Within HSE06-D3(BJ)//r²SCAN+rVV10, the reaction O-H* + HfCp(NMe2)3 → O-Hf(C5H5)(NMe2)2* + HNMe2 (HfCp(NMe2)3 = (cyclopentadienyl)tris(dimethylamido)hafnium) at a full inhibitor layer of butylamine (bound by BuNH2 + OH* → C4H10N* + H2O; 4.2 per nm²), less one molecule per cell, on amorphous HfO₂ with 6.7 OH/nm² (1.19 nm² of surface per supercell) (remark: not checked against measurements; a surface atom is drawn up, over an unknown barrier; one patch of a glass that a learned potential made; the top may be a constrained point on the way into the layer) is found to have an apparent activation energy relative to the separated reactants of 0.60 eV and an inhibitor-induced shift in transition-state energy (inhibited minus uninhibited surface, each at its best site) of 2.35 eV. the surface reaction H₂(ad) → 2 H(ad) on Ru(0001) with coadsorbed cyclopentadienyl at 1.3 nm⁻² (slab area 1.59 × 10⁻¹⁴ cm² per cell) was studied in optB88-vdW//rev-vdW-DF2 (remark: the same calculation in rev-vdW-DF2 missed its lab check on clean surfaces' barriers), where its activation energy from the adsorbed reactant equals 0.03 eV, its E_a of the reverse step, with the products adsorbed apart as the reference equals 0.72 eV and its saddle-point energy with respect to the gaseous reactant equals -0.37 eV. gaseous AlHF (name: fluorohydridoaluminium) was studied in binary-encounter-Bethe (BEB) theory on Hartree-Fock orbitals with an ωB97M-V threshold (remark: not checked against measurements), where its total electron ionization (EI) cross-section maximum equals 4.36 Å² and its peak position of the electron-impact ionization cross section equals 69 eV. Within ωB97X-D3(BJ), gaseous TeF5⁻ (singlet, anion of: tellurium pentafluoride) is found to have a Hirshfeld charge on Te of 0.59 e, a minimum Hirshfeld charge on a single F atom of -0.34 e and a most positive stockholder (Hirshfeld) charge of any F atom of -0.24 e. Within LAK on r²SCAN geometries, an O atom (bonded to 1 In, 1 Ga and 2 Zn; 3.13 Å from the defect) at an O vacancy (charge +2; the missing O was bonded to 3 In and 1 Zn; nearest metals In at 1.8 Å, Zn at 2.2 Å, In at 2.4 Å, In at 2.6 Å and Zn at 3.3 Å) in amorphous InGaZnO₄ quenched at 270 K/ps (remark: such values missed their lab check; a learned potential made the glass; includes a lasting rearrangement of the glass) is found to have a C_Q (e²qQ/h) of ¹⁷O of -1.22 MHz. An O atom (bonded to 3 In and 1 Zn; to 2 In and 2 Zn without the defect; 3.01 Å from the defect) at interstitial H (charge -1; as a hydroxyl; nearest metals Zn at 2.3 Å, Zn at 2.5 Å, In at 2.7 Å, In at 2.9 Å and In at 2.9 Å) in amorphous In-Zn oxide (In:Zn = 2:1) was studied in HSE06 on r²SCAN geometries (remark: such values missed their lab check; a learned potential made the glass; it may ionize in a larger cell; metals trap two of the electrons, and in HSE06 such forms are almost never as stable as charge +1; includes a lasting rearrangement of the glass), where its C_Q (e²qQ/h) of ¹⁷O equals -2.82 MHz. Within r²SCAN+rVV10, hydroxylated rutile SnO2(110), with 4.7 terminal OH and 4.7 bridging OH per nm², after replacing 7.0 OH per nm² by F (periodic surface cell, 1.29 nm² in area) (remark: sensitive to the slab's thickness) is found to have a highest occupied state of the slab's upper half relative to the vacuum level of -9.25 eV and a lowest unoccupied eigenvalue of the upper half of the slab, aligned to the vacuum level of -6.99 eV. Within PBE0-D3(BJ)//ωB97X-D3(BJ), the gas-phase dissociative ionization e⁻ + B(O)Me → BO + CH3⁺ + 2 e⁻ (remark: not checked against measurements) is found to have a thermodynamic threshold (T = 0 K) of 14.85 eV. The band of the symmetric Si-H stretch of SiH3 bonded to Si (2 modes per cell) at the reacting site after the step Si2H6(g) → SiH3* + SiH3* (at an adatom and the nearest rest atom (bare Si and bare Si)) on clean Si(111)-2×2 with adatoms (computational cell 1.5 nm² in area) was studied in r²SCAN+rVV10 (remark: not checked against measurements; this method's intensities are noisy on Si and Ge, and weak ones by twofold or more; the product may have lower forms), where its infrared band strength per cell for out-of-plane polarisation equals 52 km/mol. Within ωB97M(2) with measured sublimation enthalpies and rev-vdW-DF2's formation energy of the solid, the reaction Ti(N(CH3)2)2Cl2(g) + 3/2 Si2H6(g) → TiSi2(s) + 2 CH3NCH2(g) + SiCl2(g) + 11/2 H2(g) (remark: the same calculation in ωB97M-V missed its lab check) is found to have a reaction enthalpy at 298 K of 3.09 eV. Within hybrid DFT (HSE06), a vacancy of In in bixbyite In2O3 [Ia-3] (on the In site with 6 O neighbours at a mean 2.19 Å, net spin 0 μB at charge -1 and 1 μB at charge -2, in a metastable form at charge -1) (remark: one charge is never the lowest (negative U); a lower electronic state was found; other motions may carry the capture; the carrier changes its orbital on the way; such barriers missed their lab check, and real ones can be far lower) is found to have a non-radiative electron-capture barrier by Marcus theory, starting from charge state -1 of 1.86 eV. H₂ adsorbed on Mo(110) already carrying 1.7 (CH₃)₃CN adsorbates per square nanometre (slab area 1.75 × 10⁻¹⁴ cm² per cell) was studied in r²SCAN+rVV10//rev-vdW-DF2 (remark: the same calculation in rev-vdW-DF2 missed its lab check on clean surfaces; it may split as it lands; the clean surface's cell may differ in width), where its adsorption energy relative to that on the clean surface (positive = destabilized) equals 0.01 eV. The etch step (*O)3SiF + PF3(g) → (*O)2SiF2 + *OPF2 (PF3 breaking the Si-O back bond) on amorphous SiO₂ with a surface OH density of 4.1 nm⁻² (reacting Si: initial d(Si-F) = 1.58 Å, d(Si-O) = 1.60, 1.61, 1.63 Å, 1.63 Å bond broken, 1.45 nm² supercell) was studied in transition-state theory on HSE06-D3(BJ)//r²SCAN+rVV10 with a CCSD(T) cluster correction (remark: r2SCAN+rVV10 missed its lab check on barriers; one patch of a glass that a learned potential made; one site of one small amorphous model; the reference surface relaxed to a lower form; the surface is metastable, as it has a lower form), where its log base 10 of the number of barrier crossings per second per open site from the gas at 25 °C and 1 Torr equals -32.2, its log base 10 of the number of barrier crossings per second per open site from the gas at 250 °C and 1 Torr equals -18.1, its log base 10 of the number of barrier crossings per second per open site from the gas at 600 °C and 1 Torr equals -10.5, its base-10 logarithm of the first-order rate constant in s⁻¹ for reaction of the adsorbed reactant at 25 °C equals -27.9, its base-10 logarithm of the first-order rate constant in s⁻¹ for reaction of the adsorbed reactant at 250 °C equals -11.3 and its base-10 logarithm of the first-order rate constant in s⁻¹ for reaction of the adsorbed reactant at 600 °C equals -2.4. a vacuum-separated Hf₀.₅Zr₀.₅O₂ (011) slab containing 4 cation planes and constructed from the non-centrosymmetric orthorhombic structure (space group Pca2_1) (polarization along c, alternating Hf and Zr planes, 1 F⁻ adsorbed on the positive surface and as many O replaced by F on the negative surface per 37 Å² cell) was studied in r²SCAN+rVV10 (remark: the same calculation in HSE06 missed its lab check; the k-mesh can miss a band edge), where its E_vac − E_VBM(bulk) at the positive polar surface equals 8.55 eV and its E_vac − E_VBM(bulk) at the negative polar surface equals 6.68 eV. the aqueous species In(C₇H₆N₂)(H₂O)₅³⁺ (octahedral, singlet, ligand bound by 1 ring N, protonated at ring N; ligand, in any protonation state: benzimidazole) was studied in B3LYP-D4/C-PCM with no outer waters, where its length of the O–H bond to the most positive H atom equals 0.974 Å, its zero-point energy (ZPE) equals 644.8 kJ mol⁻¹ and its coordination number of indium equals 6. Within r²SCAN+rVV10, ZrCl4 adsorbed on a full inhibitor layer of butanethiol (bound by BuSH → C4H9S* + ½ H2; 5.6 per nm²), less one molecule per cell, on bare TiN(100) surface (1.78 nm² of surface per supercell) (remark: its electronic state is in doubt; the reference layer relaxed to a lower form) is found to have a d_min(Cl_molecule–H_inhibitor) of 2.84 Å, a h(Zr) of the precursor above the uppermost heavy atom of the unperturbed layer of 2.4 Å and a q_Bader of the adsorbed molecule of 0.00 e. Within rev-vdW-DF2, H₂ on B-precovered Ir(111) (23.3 B/nm²) (slab area 1.03 × 10⁻¹⁴ cm² per cell) (remark: the search may have missed a lower arrangement of the layer) is found to have an internal H-H bond length of the adsorbate of 0.75 Å. O vacancy with 2 added F atoms near the monoclinic HfO₂(001)/amorphous SiO₂ interface (interface 1, 0.2 Å deep in the monoclinic HfO₂) was studied in hybrid DFT (HSE06) (remark: one site in one model; includes a wider rearrangement of the stack; not checked against measurements), where its binding energy (positive if bound) relative to 2 separate atoms of interstitial F 4.7 Å into the amorphous SiO2 (Fermi level at the CBM of monoclinic HfO2) equals 1.28 eV. Within ωB97M-V//ωB97X-D3(BJ), the RuCl₃ + HCl abstraction channel of the gas-phase H + RuCl₄ reaction (remark: this method missed its lab check on activation energies; a ground state's spin is unsure; a far lower saddle may exist) is found to have a ΔH‡(298 K) relative to separated reactants on the doublet surface of -117.5 kJ mol⁻¹. Within ωB97M-V/SMD//B3LYP-D4 with no outer waters, the aqueous equilibrium [MoO2(OH)2(H2O)] + C2H4O2 ⇌ [MoO2(C2H3O2)(OH)(H2O)2] (ligand, in any protonation state: acetate) (remark: not checked against measurements, and ωB97M-V/SMD's mean absolute error on binding constants is 8.1 log units) is found to have a log K_eq at 25 °C of -2.0 and a standard reaction Gibbs energy at 25 °C of 11.2 kJ mol⁻¹. Within RPBE, the hcp Ru(0001) / Ca-terminated CrB-type CaSi(010) junction (listed from the bottom up, matched at 6:2 surface cells, strained by up to 2%, close-packed rows parallel) (remark: the same calculation in r2SCAN missed its lab check; an idealized interface; a lower structure may exist) is found to have a work of adhesion between bottom Ru and top CaSi of 1.97 J m⁻². an isolated pair of neutral I and Re atoms (lowest electronic state found) was studied in scalar-relativistic r²SCAN, where its highest occupied one-electron energy level at an internuclear separation of 1.5 Å equals -3.93 eV, its highest occupied one-electron energy level at an internuclear separation of 1.6 Å equals -4.17 eV, its highest occupied one-electron energy level at an internuclear separation of 1.8 Å equals -4.80 eV, its highest occupied one-electron energy level at an internuclear separation of 2 Å equals -4.66 eV, its highest occupied one-electron energy level at an internuclear separation of 2.2 Å equals -4.58 eV and its highest occupied one-electron energy level at an internuclear separation of 2.4 Å equals -4.35 eV. Within RPBE//r²SCAN+rVV10, the etch step (*Ge)(*GeH)(*Si)Si(OH) + HBr(g) → (*Ge)(*GeH)(*Si)SiBr + H2O(g) (HBr replacing OH) on Si₀.₅Ge₀.₅(100) with coadsorbed OH (on every dimer Si) and H (on every dimer Ge) in an alternating-side pattern along the row (Si site with initial bond lengths Si–O 1.66 Å, Si–Si 2.36 Å, Si–Ge 2.40 and 2.47 Å, cleavage of the 1.66 Å bond, 1.22 nm² surface cell) (remark: not checked against measurements; one random arrangement of the alloy) is found to have an E_ads of the reactant (negative if bound) of -0.12 eV, an energy of reaction for infinitely separated reactants and products of -0.29 eV, a final-state energy relative to the separated reactants (products still adsorbed) of -0.15 eV and an energy required to desorb the volatile reaction product of -0.14 eV. The oxygen-vacancy pair (OF–VF) in fluorite CaF₂ (ground-state configuration along the migration path) was studied in DFT (PBEsol) (remark: not checked against measurements), where its algebraically smallest eigenvalue of P_ij, the elastic dipole tensor, in the 0 charge state (positive if the crystal expands) equals -0.1 eV, its second-largest principal component of the elastic dipole tensor for charge state 0 (positive if the defect expands the lattice) equals 0.9 eV and its P_1 in the 0 charge state (elastic dipole principal values ordered P_1 ≥ P_2 ≥ P_3, positive for dilatation of the crystal) equals 1.1 eV. Within DD-r²SCAN, the carbon-vacancy pair (CSi–VN) in beta-Si₃N₄ (global-minimum configuration found for each charge state) (remark: the supercell may bias an open shell's anisotropy; not checked against measurements) is found to have an algebraically smallest eigenvalue of P_ij, the elastic dipole tensor, in the 0 charge state (positive if the crystal expands) of -25.5 eV, a second-largest principal component of the elastic dipole tensor for charge state 0 (positive if the defect expands the lattice) of -23.2 eV and a P_1 in the 0 charge state (elastic dipole principal values ordered P_1 ≥ P_2 ≥ P_3, positive for dilatation of the crystal) of -1.6 eV. Within rev-vdW-DF2, HI/Rh(111) (remark: some starts fell apart, so it may be short-lived) is found to have a closest I(ads)–Rh(surf) contact of 2.62 Å and an I–H bond distance in the adsorbate of 1.66 Å. an extra Y atom in amorphous Ta2N (relaxed from the largest voids, mean over sites) was studied in DFT (r2SCAN) (remark: not checked against measurements; a learned potential made the glass; the glass settled further at some sites), where its solution energy relative to bulk Y equals 0.17 eV. W on Si's site in 3C-SiC [F-43m] (with the pure elements as reservoirs) was studied in rev-vdW-DF2 with HSE06 band edges (remark: not checked against measurements), where its E_form (E_F at midgap) equals 3.71 eV and its most stable charge state with the Fermi level at midgap equals 2 e. As on N's site in wurtzite AlN [P63mc] (neutral, 1e20 defects/cm³) was studied in PBEsol (partly with r²SCAN force constants) + T-matrix and Boltzmann transport (remark: the same calculation in r2SCAN missed its lab check), where its average rate of phonon scattering by defects at 2 THz equals 2.1 ns⁻¹, its average rate of phonon scattering by defects at 3 THz equals 46 ns⁻¹, its average rate of phonon scattering by defects at 4 THz equals 410 ns⁻¹, its average rate of phonon scattering by defects at 6 THz equals 85 ns⁻¹, its average rate of phonon scattering by defects at 8 THz equals 120 ns⁻¹ and its average rate of phonon scattering by defects at 12 THz equals 120 ns⁻¹. Within r²SCAN+rVV10 with PBEsol's Born charges and ε∞, rutile TiO₂ with 3 Ti replaced by Ce in a supercell of 8 formula units (one quasi-random cell, stress-free, space group C2, the ideal rutile cell's axes a ≤ b, single domain at 0 K and fixed strain) (remark: this method missed its lab check; the cell is polar, so this may be a frozen ferroelectric's response; undoped rutile TiO2 comes out much too soft) is found to have an effective dielectric constant along the c axis over a ±1 MV/cm field range of 55.3, a polarization change ΔP along c under an applied field of 1 MV/cm of 4.81 μC/cm2 and an energy stored per unit volume in a 1 MV/cm field parallel to c of 2.40 J/cm³. Within detailed balance with unit sticking on rev-vdW-DF2, Ni(CH2CHCH2)Cp adsorbed on Si-terminated NiSi2(111) (remark: this method missed its lab check on binding energies) is found to have a lg(k_des/s⁻¹) at T = 200 °C of 0.6, a lg(k_des/s⁻¹) at T = 300 °C of 3.6 and a lg(k_des/s⁻¹) at T = 400 °C of 5.7. Within ωB97M-V/SMD//B3LYP-D4, the first transition state in the aqueous cleavage of the Si-O bond of Si(OCH3)2(CH2CH2CH3)-OCH3 by OH⁻ (3 further explicit waters, etchant at 1 mol/L, associative path; at this point: Si-O forms) is found to have a Wiberg bond order (WBO) of the silicon–oxygen bond to the leaving group of 0.69, a net atomic charge of the silicon centre from intrinsic atomic orbitals of 1.74 e, an IAO charge on the leaving O of -0.72 e and a Wiberg bond order (WBO) of the forming silicon–oxygen bond of 0.19.